{"compound": "single Mo adatom on one layer of pseudomorphic Zn on Cu(111)", "method": "transition-state theory on r2SCAN+rVV10", "remark": "not checked against measurements; functionals disagree on its spin; the added element's arrangement is assumed; only a scale, as the barrier is under 3 kT", "rate per path of hopping in the easiest direction (100 °C) [s⁻¹]": 1.8e+11, "rate per path of hopping in the easiest direction (250 °C) [s⁻¹]": 3.7e+11, "rate per path of hopping in the easiest direction (400 °C) [s⁻¹]": 5.4e+11}